Calculated properties

When the removal of one surface atom as GeCl(g) on Ge(100)-(2×1):Cl (one Cl per dimer atom) with 1.6 O per nm² adsorbed (1.28 nm² surface cell) is calculated with RPBE//r²SCAN+rVV10 (remark: not checked against measurements; a rebuilt layer, which a real surface needn't reach; an upper bound), the energy of removal at the most favourable site found, using surface ligands where any are needed is 2.84 eV.

We ran rev-vdW-DF2//r²SCAN+rVV10 on the removal of one surface atom as SiF4(g) on (100) surface of Si0.5Ge0.5, reconstructed p(2×2) with buckled dimers and initially bare, after adsorbing 9.8 F per square nanometre (1.23 nm² surface cell) (remark: not checked against measurements; a rebuilt layer, which a real surface needn't reach; an upper bound; one random arrangement of the alloy) and found that its energy of removal at the most favourable site found, using surface ligands where any are needed is 1.68 eV.

We ran rev-vdW-DF2//r²SCAN+rVV10 on the removal of one surface atom as SiI3(g) on bare 2×2-reconstructed Si(111) containing adatoms and rest atoms, following iodine adsorption to 11.7 × 10¹⁴ cm⁻² (1.53 nm² surface cell) (remark: not checked against measurements; a rebuilt layer, which a real surface needn't reach; an upper bound) and found that its energy of removal at the most favourable site found, using surface ligands where any are needed is 1.33 eV.